Simulation summary

HSE06 predicts that Sb2TeSe2 (R3m) has a calculated band gap of 0.64 eV.
PBE gives Rh3VNb4 (P-4m2) a calculated band gap of 0.00 eV.